Compound  Symmetry  Functional  Mean Ni spin moment together with the spin it induces in its surroundings [Bohr magnetons]
F₄LiNi  C2/m, #12  r2SCAN+U  1